formula, symmetry, theory, remark, theoretical energy band gap [eV], measured
BaSn3O4, P-62c, HSE06, -, 2.57, -
InF3, R-3c, HSE06, -, 6.51, band gap = 8.2 eV
LaMn2Si2, I4/mmm, r²SCAN, -, 0.00, -
pyrochlore Sm₂Ti₂O₇, -, HSE06, 4f levels left out, 4.49, band gap = 3.5 eV
rhombohedral DyAlO₃, R3̄c, HSE06, 4f levels left out, 7.03, -
layered perovskite NaYTiO₄, Pbcm, DD-r2SCANH with spin-orbit coupling, -, 5.23, -
hexagonal La₃CuGaS₇, P6₃, HSE06, -, 0.00, -
orthorhombic Ca₂CdF₆, Immm, HSE06, -, 7.22, -
tetragonal Fe₂Ni₅Si, P4/mmm, r²SCAN, -, 0.00, -
double perovskite Ba₂AgIO₆, -, HSE06, -, 1.60, -
trigonal Tl₂ZrF₆, P3̄m1, HSE06, -, 6.05, -
cubic ordered Sr₀.₂₅Ca₀.₇₅O, Pm3̄m, GW (G₀W₀@r2SCAN), -, 6.10, -